VTcB₂ (I4₁md) by r²SCAN => heat of formation -0.69 eV per atom
K₂CoPdF₆ (R32) by r2SCAN+U => heat of formation -2.41 eV per atom
Tl2CdPdF6 (Fm-3m) by r²SCAN => heat of formation -1.95 eV per atom
HfCo4Ge2 (P42/mnm), no spin by GGA-PBE => heat of formation -0.30 eV per atom
CsB2F7 (C2) by GGA-PBE => heat of formation -2.94 eV per atom
La₂CuScS₅ (Cmc2₁), no spin by GGA-PBE => heat of formation -1.82 eV per atom
CdPdF₄ (I4/mcm) by r²SCAN => heat of formation -1.93 eV per atom
Ca₅V₄O₉ (I4/mmm) by r²SCAN => heat of formation -2.72 eV per atom
Ni₂H (P4/nmm) by r²SCAN => heat of formation 0.02 eV per atom [observed: NiH0.5 (alloy): formation enthalpy -2.2 kJ/mol (298 K, calorimetry)]
ScTaIr₂ (P4₂/mmc) by GGA-PBE => heat of formation -0.71 eV per atom
K₄Cr₅O₁₀ (R3̄m) by r²SCAN => heat of formation -2.12 eV per atom
Si₂O₃(SO₄) (C2) by r2SCAN0 => heat of formation -2.34 eV per atom
LiScSiO₄ (I4̄) by r²SCAN => heat of formation -3.03 eV per atom
NiPtZn₂ (Pbcm), no spin by r2SCAN+rVV10 => heat of formation -0.32 eV per atom
MnCl2 (P-1) by r2SCAN+U => heat of formation -1.62 eV per atom [observed: MnCl2 (trigonal, R-3m): formation enthalpy -481 kJ/mol (298 K)]
rhombohedral ZnIn₂S₄ (R3m) by r2SCANh => heat of formation -0.79 eV per atom
K₃Ca₂La₃S₈ (R3̄m) by r²SCAN => heat of formation -2.22 eV per atom
Mn₂ZnAl₂Si₂ (I4/mmm) by r²SCAN => heat of formation -0.21 eV per atom
CsCdPO₄ (P3̄) by r²SCAN => heat of formation -2.18 eV per atom
Gd₂Mg₃Au₅ (R3̄m) by r2SCAN+rVV10 => heat of formation -0.70 eV per atom
NaCu₄Te₄ (P6̄m2) by r²SCAN => heat of formation -0.24 eV per atom
Li₂MgZnAs₂ (I4̄2d) by r²SCAN => heat of formation -0.75 eV per atom
K₄Cu₄AlF₁₅ (P1̄) by r²SCAN => heat of formation -2.62 eV per atom
CdWCl₆ (P6̄m2) by r2SCAN+D4 => heat of formation -1.04 eV per atom